Calculated properties

Be3La2As2P2 (space group Amm2)
functional: GGA-PBE
remark: doubtful: the cell and its end members may not have kept one structure
formation energy referenced to the P-6m2 phases of Be3La2P4 and Be3La2As4: 0.308 meV/atom